DFT results

BaSbO2(OH)3 (space group P-1) | PBE | magnetization M 0.00 Bohr magnetons per atom
ErCrB4 (space group Cmmm) | PBE | average volume per atom 9.6 Å³/atom
ordered K0.5Na0.5Si4 (space group P3m1) | HSE06 | calculated electronic band gap 0.09 eV
PdSeCl (space group C2/m) | r2SCAN+rVV10 | ρ 5.49 g/cm³ | E_hull (compound itself excluded from the hull) 26 meV atom⁻¹ | atomization energy per atom 3.35 eV/atom
Ba2ZnO2I2 (space group C2/m) | r²SCAN | enthalpy of formation -2.22 eV/atom
Mn2PN3 (space group P31) | r2SCAN+rVV10 | average volume per atom 11.3 Å³/atom
CsPdMoF6 (space group Imma) | r2SCAN+U | average volume per atom 18.0 Å³/atom
Pb3Mo2F12 (space group P-6) | PBEsol | ρ 5.53 g/cm³
Ti5Sb3 (space group P63/mcm) | PBE | magnetization M 0.14 Bohr magnetons per atom
Ca2BN2(N3) (space group I-4m2) | r²SCAN | magnetization M 0.00 Bohr magnetons per atom
NaNpF6 (space group Fm-3m) | r²SCAN | ρ 3.79 g/cm³ | E_hull (compound itself excluded from the hull) -12 meV atom⁻¹ | atomization energy per atom 4.83 eV/atom
Ba2(SeO3)(SeO4) (space group P21/m) | DD-r2SCANH with spin-orbit coupling | DD-r2SCANH minimum direct gap minus fundamental gap 0.04 eV
La5Mg2Rh3 (space group I213), spin-unpolarized | r²SCAN | calculated electronic band gap 0.00 eV
MgSn2F6 (space group Pmn21) | r²SCAN | enthalpy of formation -2.86 eV/atom
CsInBr4 (space group I-4) | r2SCAN+rVV10 | ρ 4.35 g/cm³ | E_hull (compound itself excluded from the hull) 26 meV atom⁻¹ | atomization energy per atom 2.95 eV/atom
SrO2 (space group P63/mmc) | DD-r2SCANH with spin-orbit coupling | DD-r2SCANH minimum direct gap minus fundamental gap 0.09 eV